Task: estimate the rev-vdW-DF2//r2SCAN+rVV10 result for the reaction SnCl4 → SnCl3* + Cl* on H-capped silicon (100)-(2×1) surface, one H on each atom of the dimers (1.18 nm² cell) (remark: not checked against measurements).
Answer: ΔE, separated reactants → adsorbed products -0.91 eV

Task: estimate the r2SCAN result for an O atom (bonded to 1 Ga and 2 Zn; 3.72 Å from the defect) at an O vacancy holding two H (charge +2; as one H on metal and a hydroxyl; the missing O was bonded to 2 In and 1 Ga; nearest metals Ga at 1.8 Å, In at 2.4 Å, Zn at 2.9 Å, In at 3.0 Å and In at 3.7 Å) in amorphous InGaZnO4 (cooled at 270 K/ps) (remark: such values missed their lab check; a learned potential made the glass).
Answer: ¹⁷O quadrupolar coupling constant C_Q 3.92 MHz and η (EFG) 0.76

Q: What does r2SCAN+rVV10 give for a C atom (in a molecule with no bond to the surface; bonded to 2 H and 2 C; one of 2 alike) of intact adsorbed 3-hexyne on amorphous SiO2 with 4.1 OH per nm² (coverage 0.69 per nm²) (remark: one small patch, and a learned potential made the glass; the surface is metastable, as it has a lower form)?
A: The shortest C–H bond length is 1.09 Å, the d_max(C–H) is 1.10 Å, the shortest C–C bond length is 1.46 Å, the upper end of the C–C bond-length range is 1.53 Å and the height h above the top non-H atom of the adsorbate-free slab is -0.6 Å.

Task: estimate the r2SCAN-D4//PBE0-D3(BJ) result for the gas-phase reaction SiF3(O2CH) → SiHF3 + CO2 (remark: not checked against measurements).
Answer: single-step enthalpy barrier at 298 K 210.5 kJ/mol

Task: estimate the r2SCAN-D4//ωB97X-D3(BJ) result for the gas-phase dissociative electron attachment e⁻ + SnMe2(NH2)2 → SnMe(NH2)2⁻ + CH3 (remark: not checked against measurements).
Answer: thermochemical reaction threshold ΔE(0 K) 0.80 eV

Task: estimate the r2SCAN result for P on Si's site next to a vacancy of Zr in ZrSiO4 (I41/amd) (charge -3, C2v symmetry, atom: the defect's P, with 4 O as neighbours).
Answer: single-atom spring constant k_max along the stiffest direction with all other atoms clamped 78.8 eV/Å², intermediate principal value of the onsite force-constant tensor Φ_ii (all other atoms clamped) 64.3 eV/Å² and self-force constant along the softest principal axis with the rest of the lattice frozen 46.1 eV/Å²

Task: estimate the PBEsol at r2SCAN's lattice result for interstitial H in HfO2 (Pca21) (charge +1, C1 symmetry, local vibrational mode: the highest of 3, mainly a stretch of O-H).
Answer: harmonic vibrational frequency 3354 1/cm

Task: estimate the HSE06 ΔSCF on r2SCAN+rVV10 geometries result for a C atom (in a molecule with no bond to the surface; bonded to 3 H and C; one of 2 alike) of intact adsorbed iPrOH on (0001)-oriented α-Al2O3 with its surface hydroxylated to 15.3 bridging OH per nm² (coverage 0.73 per nm²).
Answer: BE(C 1s) relative to E_vac of the surface prior to adsorption (single-line experimental calibration) 289.62 eV